- Ag8Hg4Sn4S11ClSe4 (Cm): r²SCAN+rVV10 calculated energy gap between occupied and unoccupied states 0.000 eV
- SO3 (P21/c), Sb(S) defect, Sb doping level: 25%: HSE06+D3 calculated energy gap between occupied and unoccupied states 2.468 eV, total spin magnetic moment of the cell 1 Bohr magnetons, largest local magnetic moment (spin contribution) 0.769 Bohr magnetons
- LiOsF6 (R-3): B1WC calculated energy gap between occupied and unoccupied states 2.990 eV, largest local magnetic moment (spin contribution) 2.269 Bohr magnetons
- GaAl5As3Sb3 (Pm), neutral Sb vacancy (site 3 of 3), 24-atom cell: WC calculated energy gap between occupied and unoccupied states 0.000 eV